Ag$_2$BeSiS$_4$ (space group I$\bar{4}$, tetragonal) by r2SCAN => 1D u$_{rms}$(Ag) at 298 K 0.153 Å, 1D u$_{rms}$(Be) at 298 K 0.106 Å, 1D u$_{rms}$(Si) at 298 K 0.088 Å, 1D u$_{rms}$(S) at 298 K 0.102 Å
InSbS (space group Cm, monoclinic) by r2SCAN+rVV10 => 1D u$_{rms}$(In) at 298 K 0.121 Å, 1D u$_{rms}$(Sb) at 298 K 0.114 Å, 1D u$_{rms}$(S) at 298 K 0.125 Å
BaPtRuO$_6$ (space group P312, trigonal) by r2SCAN => 1D u$_{rms}$(Ba) at 298 K 0.101 Å, 1D u$_{rms}$(Pt) at 298 K 0.075 Å, 1D u$_{rms}$(Ru) at 298 K 0.077 Å, 1D u$_{rms}$(O) at 298 K 0.104 Å
rubidium hexafluorotitanate (Rb$_2$TiF$_6$) (space group P6$_3$mc, hexagonal) by r2SCAN => 1D u$_{rms}$(Rb) at 298 K 0.145 Å, 1D u$_{rms}$(Ti) at 298 K 0.120 Å, 1D u$_{rms}$(F) at 298 K 0.163 Å
Ag2Ga2Te3Se (space group C2) by r2SCAN+rVV10 => 1D u$_{rms}$(Ag) at 298 K 0.175 Å, 1D u$_{rms}$(Ga) at 298 K 0.121 Å, 1D u$_{rms}$(Te) at 298 K 0.125 Å, 1D u$_{rms}$(Se) at 298 K 0.124 Å
ordered CdTe$_{0.75}$S$_{0.25}$ (space group Pmm2, orthorhombic) by r2SCAN+rVV10 => 1D u$_{rms}$(Cd) at 298 K 0.157 Å, 1D u$_{rms}$(Te) at 298 K 0.138 Å, 1D u$_{rms}$(S) at 298 K 0.130 Å
Mn2CrGeS6 (space group R3) by r2SCAN => 1D u$_{rms}$(Mn) at 298 K 0.085 Å, 1D u$_{rms}$(Cr) at 298 K 0.080 Å, 1D u$_{rms}$(Ge) at 298 K 0.099 Å, 1D u$_{rms}$(S) at 298 K 0.088 Å
CdSiAsP (space group I2$_1$2$_1$2$_1$, orthorhombic) by r2SCAN => 1D u$_{rms}$(Cd) at 298 K 0.114 Å, 1D u$_{rms}$(Si) at 298 K 0.085 Å, 1D u$_{rms}$(As) at 298 K 0.090 Å, 1D u$_{rms}$(P) at 298 K 0.090 Å
YP3O9 (space group Cc) by r2SCAN => 1D u$_{rms}$(Y) at 298 K 0.089 Å, 1D u$_{rms}$(P) at 298 K 0.093 Å, 1D u$_{rms}$(O) at 298 K 0.130 Å
In$_2$Te$_2$Se (space group Cc, monoclinic) by r2SCAN+rVV10 => 1D u$_{rms}$(In) at 298 K 0.135 Å, 1D u$_{rms}$(Te) at 298 K 0.128 Å, 1D u$_{rms}$(Se) at 298 K 0.157 Å
YAsS3 (space group Ama2) by r2SCAN+rVV10 => 1D u$_{rms}$(Y) at 298 K 0.107 Å, 1D u$_{rms}$(As) at 298 K 0.125 Å, 1D u$_{rms}$(S) at 298 K 0.141 Å
AgAlGeS4 (space group I-4) by r2SCAN => 1D u$_{rms}$(Ag) at 298 K 0.153 Å, 1D u$_{rms}$(Al) at 298 K 0.101 Å, 1D u$_{rms}$(Ge) at 298 K 0.099 Å, 1D u$_{rms}$(S) at 298 K 0.112 Å
GeMoO4 (space group I41md) by r2SCAN+U => 1D u$_{rms}$(Ge) at 298 K 0.055 Å, 1D u$_{rms}$(Mo) at 298 K 0.052 Å, 1D u$_{rms}$(O) at 298 K 0.067 Å
AuSO4 (space group P-1) by r2SCAN+rVV10 => 1D u$_{rms}$(Au) at 298 K 0.129 Å, 1D u$_{rms}$(S) at 298 K 0.124 Å, 1D u$_{rms}$(O) at 298 K 0.151 Å
TlV$_3$O$_6$(SeO$_3$)$_2$ (space group P6$_3$, hexagonal) by r2SCAN+rVV10 => 1D u$_{rms}$(Tl) at 298 K 0.203 Å, 1D u$_{rms}$(V) at 298 K 0.084 Å, 1D u$_{rms}$(Se) at 298 K 0.091 Å, 1D u$_{rms}$(O) at 298 K 0.105 Å
Pr$_3$AsS$_5$Cl$_2$ (space group Cc, monoclinic) by r2SCAN => 1D u$_{rms}$(Pr) at 298 K 0.095 Å, 1D u$_{rms}$(As) at 298 K 0.096 Å, 1D u$_{rms}$(S) at 298 K 0.099 Å, 1D u$_{rms}$(Cl) at 298 K 0.135 Å